## GaSc4S6 in Cmcm
r²SCAN+rVV10 results
net magnetic moment μ: 0.0 μB/atom

## L12 Pt3Sn in Pm-3m
r2SCAN meta-GGA results
calculated density: 17.91 g/cm3
decomposition energy ΔE_d (compound minus competing phases): -48 meV per atom
atomisation energy per atom: 5.44 eV atom⁻¹
DOS at E_F: 0.30 per eV per atom

## AlHf4As in I422
r2SCAN meta-GGA results
volume: 19 Å³ per atom

## Ti3Nb2B6 in Cmmm
GGA-PBEsol results
volume: 10 Å³ per atom

## (112) TlPd2Li surface in I4/mmm
r2SCAN meta-GGA results
E_ad of H using r²SCAN: -0.58 eV
E_ad of S using r²SCAN: -1.225 eV
r2SCAN-calculated ΔΔE_ads(H − S): 0.64 eV

## Al2AuSc in Cmcm
r²SCAN+rVV10 results
E_f: -0.7 eV atom⁻¹

## ordered Hf1.5Zr0.5N in P6_3/mmc, neutral V_N
r2SCAN meta-GGA results
vacancy-induced change in total magnetic moment: 0.00 Bohr magnetons

## LiKSe in P4/nmm
r2SCAN meta-GGA results
calculated density: 2.84 g/cm3
decomposition energy ΔE_d (compound minus competing phases): -48 meV per atom
atomisation energy per atom: 3.06 eV atom⁻¹